Formula, Theory, Remark, "Adsorption energy difference between the foot of the step and the terrace (step minus terrace, negative if the step is favored) [eV]"
"single ruthenium adatom at the Ge-substituted A step (square microfacet) of Ru(0001), Ge in every third edge site", PBEsol, functionals disagree on its spin; the added element's arrangement is assumed, -1.254